Calculated properties

Task: estimate the DFT (PBEsol) result for SnMo2CGe2 [I-4m2, #119].
Answer: E_form 0.45 eV atom⁻¹

Task: estimate the AM05 result for ordered In0.625Al0.375As [R3m, #160] (remark: doubtful: it includes the strain energy of another functional's geometry).
Answer: E_form -0.27 eV atom⁻¹

Task: estimate the DFT (r2SCAN) result for intermetallic Hf2Zr4Ni3Ru3 [I4/mmm, #139].
Answer: E_form -0.51 eV atom⁻¹

Task: estimate the DFT (r2SCAN) result for NaPbH [P21/m].
Answer: E_form -0.12 eV atom⁻¹

Task: estimate the PET-OMat-S (machine-learned potential) result for intermetallic V5Mo [Cmmm, #65].
Answer: E_form -0.04 eV atom⁻¹

Q: What does r2SCAN+SOC give for W2Ru2CN [Pm, #6]?
A: The E_form is 0.13 eV atom⁻¹.

Q: What does DFT (PBEsol) give for yttrium palladium arsenide (YPdAs) [F-43m, #216]?
A: The E_form is -1.11 eV atom⁻¹.

Task: estimate the RPA@r2SCAN result for NiB4 [R-3m].
Answer: E_form 0.03 eV atom⁻¹

Task: estimate the hybrid DFT (HSE06) result for TaNbCN [Pmm2, #25] (remark: doubtful: it includes the strain energy of another functional's geometry).
Answer: E_form -0.78 eV atom⁻¹

Task: estimate the hybrid DFT (HSE06) result for intermetallic ZrSc2Al9 [P-3m1, #164] (remark: doubtful: it includes the strain energy of another functional's geometry).
Answer: E_form -0.51 eV atom⁻¹

Task: estimate the DFT (PBEsol) result for intermetallic LaPd2Sn2 [C2/m, #12].
Answer: E_form -0.82 eV atom⁻¹

Task: estimate the SevenNet-l3i5 (machine-learned potential) result for TaSiC2 [P6_3mc, #186].
Answer: E_form -0.01 eV atom⁻¹

Task: estimate the BLYP result for intermetallic Y3CuZn2Al3 [P-62m, #189].
Answer: E_form -0.53 eV atom⁻¹

Task: estimate the hybrid DFT (HSE06) result for Mg4Cu4As3P [I4mm, #107].
Answer: E_form -0.48 eV atom⁻¹

Task: estimate the DFT-LDA result for Sc2AsSe [R-3m, #166].
Answer: E_form -1.65 eV atom⁻¹

Q: What does MACE-MPA-0 (machine-learned potential) give for intermetallic LaEr2In [P4/mmm, #123]?
A: The E_form is -0.24 eV atom⁻¹.